compound & space group & case & theory & theoretical band gap Eg [eV] \\
\hline
Ge2Sb2Se5 & Cm, no. 8 & - & PBEsol & 0.0 \\
AuAgIn & - & (001) film, about 9 Å thick & HSEsol & 0.0 \\